Calculated properties

Hg3Mg3ZnSe7 [R3]
functional: DFT (r2SCAN)
electron band mass: 0.13 m₀

KGeSb [R3m, rhombohedral]
functional: DFT (r2SCAN)
electron band mass: 0.08 m₀

Na<sub>2</sub>Li<sub>2</sub>SSe [P4mm, tetragonal]
functional: DFT-PBEsol
electron band mass: 0.27 m₀

LuBiO4 [P2/c]
functional: hybrid DFT (HSE06)
electron band mass: 0.34 m₀

Pb<sub>2</sub>SnF<sub>8</sub> [C2/m, monoclinic]
functional: DFT (r2SCAN)
electron band mass: 0.89 m₀

GaAl<sub>4</sub>N<sub>5</sub> [I4/m, tetragonal]
functional: DFT (r2SCAN)
electron band mass: 0.47 m₀

LuTiNO<sub>2</sub> [I2<sub>1</sub>2<sub>1</sub>2<sub>1</sub>, orthorhombic]
functional: r²SCAN+rVV10
electron band mass: 0.75 m₀

K2CdSnS4 [I-4]
functional: DFT (r2SCAN)
electron band mass: 0.37 m₀

Cd<sub>2</sub>Sn<sub>2</sub>S<sub>3</sub>Se [R3m, rhombohedral]
functional: hybrid DFT (HSE06)
electron band mass: 0.19 m₀

In<sub>4</sub>BAs<sub>3</sub>Sb<sub>2</sub> [Cm, monoclinic]
functional: HSEsol+SOC
remark: doubtful: the gap is so narrow that the bands may be inverted
electron band mass: 0.03 m₀

ZrS2Br2 [C2/m]
functional: rVV10
remark: doubtful
electron band mass: 1.55 m₀

MgPb<sub>2</sub>SnTe<sub>4</sub> [P2/m, monoclinic]
functional: DFT (r2SCAN)
remark: doubtful
electron band mass: 0.23 m₀